DFT results

| Formula | Symmetry | Case | Method | Remark | Result | measured |
|---|---|---|---|---|---|---|
| Li3CuCl4 | R3m | (11-20) surface, 7.6 Å film | DFT (PBEsol) | - | surface formation energy 0.2 J/m^2 | - |
| 3R-LiTiS2 | R-3m | Br substituting for S, 12.5% Br | rSCAN | - | DOS within ~0.4 eV of EF 0.537 states/eV per atom | - |
| TiSnPt2Se8 | P3m1 | neutral Sn-on-Pt antisite (site 1 of 2), 36-atom cell, from the pure elements | HSE06+D3(BJ) | doubtful: it includes the strain energy of another functional's geometry | defect formation enthalpy ΔHf -0.2 eV | - |
| RuO2 | P4_2/mnm, no. 136 | substitutional C on the O site (CO), 1 in 16 | MS2 | - | DOS within ~0.4 eV of EF 0.522 states/eV per atom | - |
| In2Al5P4Sb3 | Cm, no. 8 | - | r2SCAN meta-GGA | - | calculated widest DOS gap near the Fermi level EF 0.792 eV; calculated energy gap between occupied and unoccupied states 0.792 eV | - |
| GeP | - | neutral Ge antisite on the P site (GeP) in a sheet, 48-atom cell, P-rich | HSE06 hybrid DFT | doubtful: it includes the strain energy of another functional's geometry | defect formation enthalpy ΔHf 1.7 eV | - |
| MnFe2Ni3 | C2/m | (100) surface, 3.7 Å film | PET-OMat-S (machine-learned potential) | - | surface formation energy 2.4 J/m^2 | - |
| LiCu2Ag2Zn4 | Immm, no. 71 | - | r2SCAN+SOC | - | DOS within ~0.4 eV of EF 0.252 states/eV per atom; energy of mixing ΔE_mix (reference states: LiAg4Zn4 and LiCu4Zn4, both in space group I4/mmm) 28.59 meV per atom | - |
| ZrCoZn4 | Pmma | neutral Zn vacancy (next to 2 Co), 24-atom cell | DFT-LDA | - | DOS within ~0.4 eV of EF 0.599 states/eV per atom | - |
| Ni2Ga2Al | - | (11-20) slab, about 8 Å thick (on the ordered crystal's own axes), with Sn for the outermost Al | DFT-LDA | - | work function Φ 4.8 eV | - |
| Mg2Cd2ZnS5 | Cm | Cu substituting for Zn, 1 in 5 | DFT-LDA | doubtful: it includes the strain energy of another functional's geometry | substitution energy 2.1 eV | - |
| BeO | P42/mnm | Pt substituting for Be, 1 in 32 | HSE06 hybrid DFT | - | calculated widest DOS gap near the Fermi level EF 2.567 eV; calculated energy gap between occupied and unoccupied states 2.383 eV; total magnetic moment per cell 2 Bohr magnetons | undoped BeO (P63mc): band gap 10.6 eV |
| Mg2Zn3SSe4 | R3m, no. 160 | (11-20) face, 8.0 Å film | HISS | - | CBM depth below vacuum 3.2 eV | - |
| SrCaPb | Pnma, no. 62 | substitutional Na on the Ca site (NaCa), 25% Na | r2SCAN meta-GGA | - | a-axis length 8.527 Å; unit-cell parameter b 5.055 Å; cell length c 9.879 Å; mean dopant-site bond length (CN = 4) 3.272 Å; relative change in volume per atom -0.666 % | - |
| CdHg3Te4 | R3m | (11-20) surface, 9.2 Å film | DFT-LDA | doubtful: the cells may differ in a second way, such as a distortion that only some of them made, so their differences needn't come from the stated change | calculated Eg^dir 1.054 eV | - |
| RuRh | - | (10-11) film, about 9 Å thick ({20-21} on the underlying hexagonal axes), with Co for the outermost Rh | DFT (PBEsol) | - | DOS within ~0.2 eV of EF 1.316 states/eV per atom; near-EF spin polarization -16.84 %; maximum site-projected spin moment 1.854 Bohr magnetons | - |